First-principles data

amorphous gallium zinc oxide with an atomic Ga:Zn ratio of 2:1, Ga atom (neighbours O at 1.82, 1.84 and 1.91 Å; H at 1.60 Å; nearest metal Ga at 2.68 Å; 1.6 Å from the defect) at an O vacancy with two H 3.4 and 5.8 Å away (charge +2; as one H on metal and a hydroxyl; the missing O was bonded to 2 Ga and 1 Zn; the metals nearest to the vacant site are Ga at 1.7 Å, Ga at 2.0 Å, Zn at 2.2 Å, Ga at 3.3 Å and Zn at 3.4 Å) | r2SCAN meta-GGA (remark: not checked against measurements; a learned potential made the glass; includes a lasting rearrangement of the glass; without the cell's charged background, about 0.2 eV higher per unit of positive charge; with the core hole its sign may differ) | Ga 1s XPS binding energy shift (initial-state approximation) referenced to the mean of all Ga sites in the defect-free film 0.25 eV | Ga 1s binding energy shift in the initial-state approximation, relative to the same atom without the defect -0.17 eV
amorphous Ga2O3 (a-Ga2O3), Ga atom (bonded to 4 O; to 5 O without the defect; 2.13 Å from the defect) at an O vacancy holding one H (charge +1; as H on metal; the missing O was bonded to 3 Ga; nearest metals Ga at 1.8 Å, Ga at 2.1 Å, Ga at 2.4 Å, Ga at 3.2 Å and Ga at 3.5 Å) | r2SCAN meta-GGA (remark: not checked against measurements; a learned potential made the glass; without the cell's charged background, about 0.2 eV higher per unit of positive charge; with the core hole its sign may differ) | Ga 1s XPS binding energy shift (initial-state approximation) referenced to the mean of all Ga sites in the defect-free film 0.54 eV | Ga 1s binding energy shift in the initial-state approximation, relative to the same atom without the defect 0.30 eV